DFT results

## rutile SnO₂ (P4₂/mnm), Ir at the Sn position, charge +1, spin 1, about D2h symmetry, nucleus: Sn with 6 O at 2.06 to 2.08 Å, 5.87 Å from the atom with the most spin, mean of 4 alike
HSE06 results
remark: the isotropic part lacks core polarization
Fermi contact term of the ¹¹⁹Sn hyperfine interaction: 2.85 MHz
anisotropic ¹¹⁹Sn hyperfine coupling constant b (A∥ = a + 2b): -0.33 MHz